Calculations on an N atom (bonded to 1 H at 1.02 Å and 3 Ga at 1.96 to 1.98 Å; 1.0 Å into the Al0.25Ga0.75N from the interface at the N face (000-1) of Al0.25Ga0.75N) in a stack of Al₂O₃ on (0001) Al₀.₂₅Ga₀.₇₅N with HSE06 (remark: one small model of the interface; the glass has partly ordered) yield a ground-state intrinsic atomic orbital charge q_IAO of N of -0.82 e. Calculations on an N atom (bonded to 1 H at 1.01 Å and 2 Si at 1.69 Å; 1.5 Å into the amorphous Si3N4 from the interface) in a stack of Si3N4 on GaN(1-100) with HSE06 (remark: one small model of the interface) yield a ground-state intrinsic atomic orbital charge q_IAO of N of -1.03 e. With HSE06, we obtain for an N atom (bonded to 4 Ga at 1.89 to 2.17 Å; 1.9 Å from the defect's centre; 1.2 Å into the GaN from the interface at the Ga face (0001) of GaN) at a Ga dangling bond (backed by three N) (charge +1; 1.1 Å into the GaN from the interface at the Ga face (0001) of GaN) in a stack of SiO₂ on polar GaN surfaces (remark: one small model of the interface) a ground-state intrinsic atomic orbital charge q_IAO of N of -0.82 e. With HSE06, we obtain for an added N atom (bonded to 3 C at 1.55 to 1.59 Å; 3.2 Å into the 4H-SiC from the interface at the Si face (0001) of 4H-SiC) at a C vacancy with 3 N in place of 3 Si beside it (charge +3; 3.7 Å into the 4H-SiC from the interface at the Si face (0001) of 4H-SiC) in a stack of SiO₂/4H-SiC (polar faces) (remark: one small model of the interface; includes a wider rearrangement of the stack; atoms move off their sites) a ground-state intrinsic atomic orbital charge q_IAO of N of -0.24 e.